First-principles data

The point defect Bi_Ge in alpha-GeTe (space group R3m, #160) was studied in DD-RSH-CAM + a hydrogenic model with r2SCAN's band mass (remark: spin-orbit coupling matters here, and is left out; this method missed its lab check), where its E(+1/0) - E_VBM equals 0.55 eV and its E_CBM - E(+1/0) equals 0.00 eV.

Within HISS, the H_i–Pd_Si complex in diamond cubic Si (total spin moment of 0 μB in the +1 charge state and 1 μB in the 0 charge state) (remark: this method missed its lab check) is found to have an E(+1/0) - E_VBM of 0.57 eV and an E_CBM - E(+1/0) of 0.85 eV.

Within G0W0@r2SCAN + r2SCAN relaxation energies, the point defect W_Ga in Al7GaN8 (space group Cm, #8) (chemically ordered alloy) (remark: spin-orbit coupling matters here, and is left out; less sure for a partly filled d or f shell; an unsure finite-size correction; the host's gap may be too narrow; not converged with the cell's size; not checked against measurements) is found to have an E(+3/+2) - E_VBM of 1.85 eV.

Within r2SCAN+rVV10 + SOC, interstitial W inside the layer in free-standing monolayer WS2 (2H) under 2% biaxial compression (remark: the same atoms are lower as another defect; such values missed their lab check) is found to have an E(+1/0) - E_VBM of -0.02 eV, an E_CBM - E(+1/0) of 1.79 eV, a (+1/0) transition level referenced to vacuum of -5.68 eV, an E(0/−1) - E_VBM of 2.08 eV, an E_CBM - E(0/−1) of -0.32 eV and a (0/-1) transition level referenced to vacuum of -3.58 eV.

The point defect Nb_Si in alpha-quartz SiO2 (charge-state-specific ground-state geometry) was studied in DD-r2SCAN (remark: not checked against measurements), where its E(+1/0) - E_VBM equals 6.15 eV, its shift per unit pressure of the (+1/0) defect level measured from the valence band edge, E_T − E_V equals 28 meV/GPa and its pressure coefficient of E_C − ε(+1/0) equals 101 meV/GPa.

The point defect Ce_Ga in wurtzite GaN (space group P63mc, #186) was studied in r2SCAN with HSE06 band edges (remark: less sure for a partly filled d or f shell; the host's gap may be too narrow; not checked against measurements), where its E(+1/0) - E_VBM equals 2.29 eV and its E_CBM - E(+1/0) equals 0.92 eV.

Within DD-RSH-CAM, the point defect F_i in bixbyite In2O3 (remark: a lower state may be missing; the carriers may be the host's own; a charge may not be stable; the host's gap may be too wide; this method missed its lab check) is found to have an E(+1/0) - E_VBM of 1.09 eV and an E_CBM - E(+1/0) of 2.59 eV.

Within r2SCAN, interstitial O in amorphous InGaZnO4 of low density (5.24 g/cm³) (at a site where it rests at charge 0 as a peroxide ion, with O bonded to In at 2.18 Å, In at 2.21 Å, and O bonded to Ga at 1.96 Å, In at 2.22 Å) (remark: a learned potential made the glass; not checked against measurements, and a related check on crystals missed; one site in one model) is found to have an E(0/−2) - E_VBM of 0.18 eV.

The point defect Pt_i in β-Si3N4 (charge-state-specific ground-state geometry) was studied in r2SCAN (remark: not checked against measurements), where its E(0/−2) - E_VBM equals 3.32 eV, its shift per unit pressure of the (0/-2) defect level measured from the valence band edge, E_T − E_V equals 3 meV/GPa and its pressure coefficient of E_C − ε(0/-2) equals 11 meV/GPa.

The point defect Fe_Mo in 3R-MoS2 was studied in HSE06 (remark: less sure for a partly filled d or f shell; this method missed its lab check), where its E(0/−1) - E_VBM equals 0.43 eV and its E_CBM - E(0/−1) equals 0.91 eV.

Within DD-RSH-CAM, K on Zr's site in ZrO2 (space group P42/nmc) is found to have an E(−1/−3) - E_VBM of 2.52 eV and an E_CBM - E(−1/−3) of 4.14 eV.

Within dielectric-dependent range-separated hybrid r2SCAN, S substituting for Pd in freestanding pentagonal-structured monolayer PdS2 (remark: a charge is only barely stable; such values missed their lab check) is found to have an E(0/−1) - E_VBM of 2.75 eV, an E_CBM - E(0/−1) of 0.00 eV and a (0/-1) transition level referenced to vacuum of -3.77 eV.

The point defect Mn_Hf in ZrHfO4 (space group Pc, #7) (total spin moment of 2 μB in the +1 charge state and 3 μB in the 0 charge state) was studied in DD-r2SCAN (remark: the spin is unsure; may be a broken-symmetry spin state), where its E(+1/0) - E_VBM equals 1.28 eV and its E_CBM - E(+1/0) equals 5.05 eV.

Within HSE06, the point defect Ru_i in ferroelectric TaLiO3 (space group R3c, #161) (remark: a lower state may be missing; less sure for a partly filled d or f shell; an unsure finite-size correction; the host's gap is unsure; this method missed its lab check) is found to have an E(+5/+4) - E_VBM of 1.46 eV and an E_CBM - E(+5/+4) of 4.02 eV.

Within r2SCAN+rVV10 with HSE06 band edges + a hydrogenic model with r2SCAN's band mass, the point defect H_i in wurtzite CdSe (space group P63mc, #186) (remark: spin-orbit coupling matters here, and is left out) is found to have an E(+1/0) - E_VBM of 1.57 eV and an E_CBM - E(+1/0) of 0.02 eV.

Within DD-r2SCAN, Al on C's site in C (space group Fd-3m) (net spin 1 μB at charge 0 and 0 μB at charge -1) is found to have an E(0/−1) - E_VBM of 1.01 eV and an E_CBM - E(0/−1) of 4.57 eV.

Within HSE06, As on Sc's site in ScAl7N8 (space group Cm) (an ordered alloy) (remark: the host's gap may be too narrow) is found to have an E(+2/0) - E_VBM of 3.53 eV, an E_CBM - E(+2/0) of 1.84 eV, an E(0/−2) - E_VBM of 4.77 eV and an E_CBM - E(0/−2) of 0.61 eV.

Within r2SCAN+rVV10 on r2SCAN geometries, In interstitial in a-Si4O5N2 (lowest-energy site per supercell, averaged over supercells) (remark: not checked against measurements; a learned potential made the glass) is found to have an E(+2/+1) - E_VBM of 0.06 eV.

In-for-Bi substitution in a freestanding monolayer of BiOCl was studied in rev-vdW-DF2 (remark: such values missed their lab check), where its E(+2/0) - E_VBM equals -0.27 eV, its E_CBM - E(+2/0) equals 3.02 eV, its (+2/0) transition level referenced to vacuum equals -7.93 eV, its E(0/−2) - E_VBM equals 2.55 eV, its E_CBM - E(0/−2) equals 0.21 eV and its (0/-2) transition level referenced to vacuum equals -5.11 eV.

Within r2SCAN+rVV10 + SOC, Cl on Sb's site in free-standing monolayer antimonene (buckled honeycomb) (remark: the same atoms are lower as another defect; such values missed their lab check) is found to have an E(+1/0) - E_VBM of -0.75 eV, an E_CBM - E(+1/0) of 1.98 eV, a (+1/0) transition level referenced to vacuum of -5.55 eV, an E(0/−1) - E_VBM of 1.10 eV, an E_CBM - E(0/−1) of 0.13 eV and a (0/-1) transition level referenced to vacuum of -3.70 eV.

intralayer B interstitial in free-standing monolayer 2H-MoTe2 was studied in r2SCAN+rVV10 (remark: such values missed their lab check), where its E(+1/0) - E_VBM equals 0.47 eV, its E_CBM - E(+1/0) equals 0.71 eV, its (+1/0) transition level referenced to vacuum equals -4.61 eV, its E(0/−1) - E_VBM equals 0.92 eV, its E_CBM - E(0/−1) equals 0.25 eV and its (0/-1) transition level referenced to vacuum equals -4.16 eV.

Interstitial B in zinc-blende AlP (space group F-43m) was studied in DD-RSH-CAM (remark: a lower state may be missing; this method missed its lab check), where its E(+1/0) - E_VBM equals 1.90 eV, its E_CBM - E(+1/0) equals 0.59 eV, its E(0/−1) - E_VBM equals 2.21 eV and its E_CBM - E(0/−1) equals 0.28 eV.

Within r2SCAN with HSE06 band edges + a hydrogenic model with r2SCAN's band mass, B on Sr's site in cubic SrTiO3 (space group Pm-3m) (remark: the host's gap is unsure; this method missed its lab check) is found to have an E(+1/0) - E_VBM of 3.33 eV and an E_CBM - E(+1/0) of 0.00 eV.

The point defect Sr_B in hexagonal BN was studied in HSE06 (remark: the host's gap may be too narrow; not checked against measurements), where its E(+1/0) - E_VBM equals 1.40 eV, its E_CBM - E(+1/0) equals 4.12 eV, its E(0/−1) - E_VBM equals 2.18 eV and its E_CBM - E(0/−1) equals 3.34 eV.

Within HSE06, the point defect Fe_i in zinc blende GeSi (space group F-43m, #216) (remark: a lower state may be missing; less sure for a partly filled d or f shell; this method missed its lab check) is found to have an E(+1/0) - E_VBM of 0.66 eV and an E_CBM - E(+1/0) of 0.44 eV.

Interstitial As in 4H-SiC (space group P63mc) was studied in G0W0@r2SCAN + r2SCAN relaxation energies (remark: a lower state may be missing; the guest may have taken a host atom's site; the host's gap may be too narrow; not converged with the cell's size; not checked against measurements), where its E(+2/+1) - E_VBM equals 1.49 eV, its E(+1/0) - E_VBM equals 1.97 eV and its E(0/−1) - E_VBM equals 2.93 eV.

Within DD-RSH-CAM, Dy-site In in cubic dysprosium oxide (on the 8a site with 6 O neighbours at a mean 2.28 Å) (remark: the host's gap may be too wide; 4f levels left out) is found to have an E(0/−2) - E_VBM of 6.00 eV and an E_CBM - E(0/−2) of 0.74 eV.

Within HSE06, K_ad on free-standing ML InSe (remark: depends on the cell's size; the carrier is lower when delocalised; such values missed their lab check) is found to have an E(0/−1) - E_VBM of 2.90 eV, an E_CBM - E(0/−1) of -0.63 eV and a (0/-1) transition level referenced to vacuum of -3.54 eV.

Within r2SCAN+rVV10 + SOC, an intralayer Ga interstitial in free-standing monolayer GaSe (remark: the same atoms are lower as another defect; such values missed their lab check) is found to have an E(+1/0) - E_VBM of 1.30 eV, an E_CBM - E(+1/0) of 1.27 eV, a (+1/0) transition level referenced to vacuum of -4.76 eV, an E(0/−1) - E_VBM of 1.68 eV, an E_CBM - E(0/−1) of 0.89 eV and a (0/-1) transition level referenced to vacuum of -4.37 eV.

Within PBEsol on r2SCAN geometries, interstitial Co in organosilicate glass (SiCOH) with a CH3/Si ratio of 2/3 (lowest-energy site per supercell, averaged over supercells) (remark: not checked against measurements; the glass is a bond-switching model) is found to have an E(+2/+1) - E_VBM of 1.03 eV, an E(+1/0) - E_VBM of 3.52 eV and an E(0/−1) - E_VBM of 4.39 eV.

The point defect N_i in alpha-Al2O3 (space group R-3c, #167) (charge-state-specific ground-state geometry) was studied in DD-r2SCAN (remark: not checked against measurements), where its E(0/−1) - E_VBM equals 5.02 eV, its shift per unit pressure of the (0/-1) defect level measured from the valence band edge, E_T − E_V equals 1 meV/GPa and its pressure coefficient of E_C − ε(0/-1) equals 49 meV/GPa.

Within r2SCAN, P on O's site in MgO (space group Fm-3m) (net spin 1 μB at charge +4 and 0 μB at charge +3) (remark: it has rearranged away from the named sites; one charge is never the lowest (negative U); an unsure charge correction; this method missed its lab check) is found to have an E(+4/+3) - E_VBM of 0.51 eV and an E_CBM - E(+4/+3) of 5.19 eV.